Calculated properties

[vdW-DF3-opt1] TiTa (001) in P4/nmm, slab thickness = 6.4 Å: WF = 3.5 eV
[HISS] Ir2AuZn3 (110) in P4/mmm, slab thickness = 6.5 Å: WF = 5.0 eV
[DFT (PBEsol)] Zr4NbGa3 (101) in I4/mcm, slab thickness = 11.7 Å: WF = 3.8 eV
[r²SCAN+D4] stage-2 LiC12, 2D sheet, number of layers: 2 (remark: doubtful): WF = 3.3 eV
[HISS] BaSrIn, film with its surfaces parallel to the (110) planes, t ≈ 14 Å, outermost Ba atoms replaced with La: WF = 3.0 eV
[DFT (r2SCAN)] Mg2BiN (11-20) in R-3m, slab thickness = 4.9 Å: WF = 3.8 eV
[DFT (r2SCAN)] Au5Cu2 (001) in C2/c, slab thickness = 10.8 Å (remark: doubtful: the cells may differ in a second way, such as a distortion that only some of them made, so their differences needn't come from the stated change): WF = 5.0 eV
[hybrid DFT (HSE06)] TiTa2NbC4 (110) in P4/mmm, slab thickness = 4.4 Å: WF = 3.3 eV
[DFT (PBEsol)] SrZrPt2 in P4/mmm, (110) surface, 12.0 Å film: WF = 3.0 eV
[hybrid DFT (HSE06)] La6GaSb2 (10-10) in P-62m, slab thickness = 7.4 Å: WF = 2.6 eV
[PBEsol+SOC] SnTe5, film with its surfaces parallel to the (100) planes, ≈11-Å-thick layer: WF = 5.0 eV
[hybrid DFT (HSE06)] Y4Ge2N in I4/mmm, (001) surface, 15.1 Å film: WF = 2.6 eV
[r²SCAN+rVV10] PdTa2Te6 in C2/m, 2D sheet, number of layers: 2: WF = 4.8 eV
[BLYP] Nb2Co, film with its surfaces parallel to the (101) planes, ≈10-Å-thick layer: WF = 3.3 eV
[mBEEF] BaIr4In6, film with its surfaces parallel to the (001) planes, thickness t ≈ 10 Å (ordered-cell indices): WF = 4.2 eV
[TASK] Mo2S3Te in Pmc21, 2D sheet, number of layers: 3 (remark: doubtful): WF = 6.0 eV
[r²SCAN+rVV10] RuIr4Co3 (110) in P4/mmm, slab thickness = 3.7 Å: WF = 5.1 eV
[r²SCAN+SOC] BaZn2AsSb in P4/nmm, (100) surface, 4.8 Å film: WF = 3.9 eV
[r²SCAN+rVV10] Hf2ZrNi (110) in P4/mmm, slab thickness = 6.7 Å: WF = 3.9 eV
[DFT (r2SCAN)] Rh4InSe8 (001) in F-43m, slab thickness = 10.5 Å: WF = 5.4 eV
[WC] Au2Zn2Al, film with its surfaces parallel to the (010) planes, about 14 Å thick, orientation given in the ordered crystal's axes, with copper in place of the outermost gold (remark: doubtful: the cells may differ in a second way, such as a distortion that only some of them made, so their differences needn't come from the stated change): WF = 4.5 eV
[hybrid DFT (HSE06)] Pt2B in Fddd, (010) surface, 8.6 Å film: WF = 5.4 eV
[HSE03] Ba2IrO3 in Immm, (001) surface, 13.3 Å film: WF = 1.7 eV
[DFT (PBEsol)] Mn3Ge (0001) in P63/mmc, slab thickness = 4.1 Å: WF = 4.8 eV